At the harmonic transition-state theory on rev-vdW-DF2 level, the reaction Al(CH3CH(CH2)CH3)(dmap)* → Al(CH3CH(CH2)CH3)* + dmap* on Al-terminated Ni2Al3(10-11) (dmap: 1-dimethylamino-2-propoxide) (remark: this method missed its lab check on barriers; DFT didn't follow the whole path) shows a base-10 logarithm of the forward reaction rate constant in s⁻¹ at 200 °C of 3.8, a base-10 logarithm of the forward reaction rate constant in s⁻¹ at 300 °C of 5.4, a base-10 logarithm of the forward reaction rate constant in s⁻¹ at 400 °C of 6.5 and a log10 of the reverse reaction rate per site in s⁻¹ at unit coverages and 300 °C of 3.8.
At the harmonic transition-state theory on RPBE//rev-vdW-DF2 level, Si2H6_ads → 2 SiH3_ads on Ru(0001) (initial acac coverage 1.9 nm⁻²) (1.59 nm² cell, acac: acetylacetonate) (remark: an adsorbate has partly split; it may split as it lands; the barrier may be too high, as the path starts above the reactants' lowest state; an earlier saddle may be higher) shows a base-10 logarithm of the forward reaction rate constant in s⁻¹ at 200 °C of 4.7, a base-10 logarithm of the forward reaction rate constant in s⁻¹ at 300 °C of 6.2 and a base-10 logarithm of the forward reaction rate constant in s⁻¹ at 400 °C of 7.1.
At the harmonic transition-state theory on RPBE//rev-vdW-DF2 level, the reaction Ru(EtCp)2* → Ru(cyclo[C(CHCH3)CHCHCHCH])(EtCp)* + H* on Al-terminated RuAl(100) precovered with 1.2 (EtCp) per nm² (supercell area of 1.61 nm²) (remark: the layer rearranges into a higher form than its reference, and a lower one may exist; the search may have missed a lower arrangement of the layer; may be too fast, as any rise to the separated fragments isn't counted; the reactant is unbound in this method, so this means little) shows a base-10 logarithm of the forward reaction rate constant in s⁻¹ at 200 °C of -5.8, a base-10 logarithm of the forward reaction rate constant in s⁻¹ at 300 °C of -2.6 and a base-10 logarithm of the forward reaction rate constant in s⁻¹ at 400 °C of -0.4.
At the harmonic transition-state theory on r2SCAN+rVV10//rev-vdW-DF2 level, the elementary step cyclo[CCH2CH2CHCHCH2CHCH]* → cyclo[CCH2CH2CHCCH2CHCH]* + H* on the Rh(100) surface (remark: the same calculation in rev-vdW-DF2 missed its lab check on barriers) shows a base-10 logarithm of the forward reaction rate constant in s⁻¹ at 200 °C of 11.2, a base-10 logarithm of the forward reaction rate constant in s⁻¹ at 300 °C of 11.5, a base-10 logarithm of the forward reaction rate constant in s⁻¹ at 400 °C of 11.8 and a log10 of the reverse reaction rate per site in s⁻¹ at unit coverages and 300 °C of 7.7.